Y-Mn-Ga compound Y3Mn2Ga9 (Immm) / r2SCAN meta-GGA / nearest neighbours (Ga–Ga): 2.52 Å / nearest neighbours (Mn–Ga): 2.62 Å / nearest neighbours (Y–Ga): 3.04 Å
Y-Ni-Pt compound Y6Ni2Pt (Immm) / r2SCAN meta-GGA / nearest neighbours (Ni–Ni): 2.24 Å / nearest neighbours (Y–Ni): 2.71 Å / nearest neighbours (Y–Pt): 2.97 Å
Y-Mg-Cu-Au compound YMgCuAu (F-43m) / r2SCAN meta-GGA / nearest neighbours (Mg–Cu): 2.93 Å / nearest neighbours (Y–Au): 2.93 Å / nearest neighbours (Y–Cu): 2.93 Å
BaSr2Zn3 (P4/mmm) / r2SCAN meta-GGA / nearest neighbours (Sr–Zn): 3.36 Å / nearest neighbours (Ba–Zn): 3.52 Å